Calculated properties

Q: What does r²SCAN give for the (01-18) face of C3 Si2 Ti5 [R-3m]?
A: The surface energy is 2.3 J/m^2.

Q: What does GGA-PBEsol give for the (101) surface of ThNi5P2 [Immm] (no spin)?
A: The surface energy is 1.8 J/m^2.

Q: What does r²SCAN give for the (331) face of pyrochlore gadolinium titanate?
A: The surface energy is 1.2 J/m^2.

Q: What does r²SCAN give for the (201) face of Er3 N4 Zr1 [Cmmm]?
A: The surface energy is 1.3 J/m^2.

Task: estimate the r²SCAN result for the (11-1) face of As3 In1 Rh4 [Pm].
Answer: surface energy 1.3 J/m^2

Task: estimate the r²SCAN result for the (100) surface of Zr3Mn2Ga6 [Pmmn].
Answer: surface energy 1.6 J/m^2

Q: What does r2SCAN+rVV10 give for the (112) face of Ag1 In1 Te3 Zn1 [Cm]?
A: The surface energy is 0.4 J/m^2.

Q: What does GGA-PBEsol give for the (131) face of tantalum monoboride (TaB) [Cmcm]?
A: The surface energy is 3.8 J/m^2.

Measurements on InP (F-43m) find a surface energy of 0.86 J/m² (single crystal, (110) face, indentation bend fracture).
Task: estimate the r²SCAN result for the (110) face of rocksalt indium phosphide.
Answer: surface energy 0.6 J/m^2

Task: estimate the r²SCAN result for the (10-13) face of hexagonal MnNiGe [P6_3/mmc] (remark: perhaps lowered by a distortion).
Answer: surface energy 1.3 J/m^2

Q: What does r2SCAN+rVV10 give for the (114) face of kesterite Ag2ZnSnTe4 (remark: perhaps lowered by a distortion)?
A: The surface energy is 0.5 J/m^2.

Task: estimate the r²SCAN result for the (20-21) face of Ni5 Y1 [P6/mmm].
Answer: surface energy 2.1 J/m^2

Q: What does r²SCAN give for the (22-1) face of clinopyroxene magnesium metagermanate?
A: The surface energy is 1.2 J/m^2.

Q: What does r²SCAN give for the (10-17) surface of KScO2 [R-3m]?
A: The surface energy is 0.8 J/m^2.

Task: estimate the r²SCAN result for the (0001) face of O9 Sb2 Sr3 Zn1 [P-3m1] (remark: perhaps lowered by a distortion).
Answer: surface energy 1.2 J/m^2

Q: What does r²SCAN give for the (010) surface of Ag2HgSnSeS3 [Cm]?
A: The surface energy is 0.3 J/m^2.

Q: What does r²SCAN give for the (11-1) face of Ge3 Ni1 Th1 [P2/m] (non-spin-polarized)?
A: The surface energy is 1.1 J/m^2.

Task: estimate the r²SCAN result for the (111) face of ordered Hf0.5Ti0.5O2 [P2_12_12].
Answer: surface energy 1.2 J/m^2

Q: What does r²SCAN give for the (201) face of Fe1 Ga1 Mn1 [Pnma]?
A: The surface energy is 1.7 J/m^2.

Q: What does r2SCAN+rVV10 give for the (102) face of Ca1 Hg1 Te4 Zn2 [I-42m]?
A: The surface energy is 0.3 J/m^2.

Q: What does r²SCAN give for the (01-18) face of C2 Ti1 V2 [R-3m]?
A: The surface energy is 2.5 J/m^2.

Task: estimate the r²SCAN result for the (310) face of B2 Mg3 Rh5 [P4/mbm].
Answer: surface energy 1.9 J/m^2

Task: estimate the r²SCAN result for the (11-23) face of Ir1 O6 Y3 [R-3] (remark: may be polar).
Answer: surface energy 1.5 J/m^2

Task: estimate the r2SCAN+rVV10 result for the (10-12) surface of CaAuSb [P63/mmc].
Answer: surface energy 0.7 J/m^2

Q: What does r2SCAN+D4 give for the (20-1) surface of C6N4 [P21/c]?
A: The surface energy is 0.1 J/m^2.

Task: estimate the r²SCAN result for the (311) face of Mn3 Sn1 [Fm-3m].
Answer: surface energy 1.2 J/m^2

Q: What does r²SCAN give for the (001) face of Co2 Ge3 Sm3 [Cmcm]?
A: The surface energy is 1.1 J/m^2.

Task: estimate the r2SCAN+rVV10 result for the (20-1) face of As3 Ge1 Si2 [C2/m].
Answer: surface energy 0.1 J/m^2

Q: What does r2SCAN+rVV10 give for the (20-1) face of In1 Sb3 Se6 [P2_1/m]?
A: The surface energy is 0.2 J/m^2.

Q: What does r2SCAN+rVV10 give for the (116) face of chalcopyrite zinc tin phosphide?
A: The surface energy is 1.1 J/m^2.

Q: What does r²SCAN give for the (601) face of Ag6 Ga5 [Cm]?
A: The surface energy is 0.6 J/m^2.

Q: What does r²SCAN give for the (130) surface of ZrTiZnN [Cmcm]?
A: The surface energy is 1.9 J/m^2.